DFT results

compound  system  method  remark  result
antiparallel bilayer of HfS2 on H-MoTe2 in AbA CbA stacking  site order bottom to top, uppercase = anion, coherently strained layers  optB86b-vdW  not checked against measurements; rough, as the gap is nearly or fully closed; sensitive to the choice of valence shells  energy relative to AbA BaC stacking -13.77 meV per unit cell; interlayer spacing between the facing atomic planes 3.163 Å
interstitial Sn in a-SiCN:H with 39 at.% H  charge state q = 0, lowest-energy site per supercell, averaged over supercells  r2SCAN  the glass is a bond-switching model  Bader charge of Sn 0.79 e; net spin moment 0 μB
gas-phase reaction Ti(NH2)2(NMe2)2 → Ti(NH2)(NMe2)2 + NH2  -  CCSD(T)//PBE0-D3(BJ)  not checked against measurements  bond dissociation enthalpy at 298 K 379.4 kJ/mol
hydroxyl-covered monoclinic HfO$_{2}$($\bar{1}$11) with OH densities of 2.3 nm⁻² (terminal) and 2.3 nm⁻² (bridging)  O atom (bonded to C and Si; accepting an H bond from O) of intact adsorbed Si(nPr)(OMe)3, at a coverage of 0.76/nm²  PBEsol ΔSCF on r²SCAN+rVV10 geometries  not checked against measurements  core-level O 1s binding-energy shift (relative to O bonded to C and Si in gaseous Si(nPr)(OMe)3) -0.52 eV
beryllium-doped Hf$_{0.5}$Zr$_{0.5}$O$_{2}$ in the polar Pca2_1 phase, Be on 6.25% of cation sites with compensating V_O on 3.12% of O sites  fully relaxed, single Hf$_{15}$Zr$_{15}$Be$_{2}$O$_{62}$ SQS  PBEsol  not checked against measurements  lattice constant a 5.230 Å; lattice constant b 5.032 Å; lattice constant c 5.075 Å
H-terminated Si(001)-(2×1) except at the reaction site  reaction SiH2(g) → SiH2* (addition to dangling bonds; the Si atom bridges the two sites) at the two atoms of one dimer (bare Si and bare Si), 2.36 nm² slab cell  r²SCAN+rVV10  this method missed its lab check on barriers; no saddle was found  activation barrier (from the start of the path) 0.00 eV
gas-phase reaction ZrCl3(OMe) → ZrHCl3 + HCHO  -  CCSD(T)//PBE0-D3(BJ)  not checked against measurements; the saddle lies below the separated products  activation enthalpy at 298 K (one step) 250.2 kJ/mol
Pca2₁ ZrO$_{2}$  (011) film with ε$_{xx}$ = ε$_{yy}$ = +3% in the film plane, monodomain, index 1 for the long axis, index 3 for the polarization direction relative to fluorite  LDA  not checked against measurements  elastic constant C44 82 GPa; elastic constant C55 68 GPa; elastic constant C66 110 GPa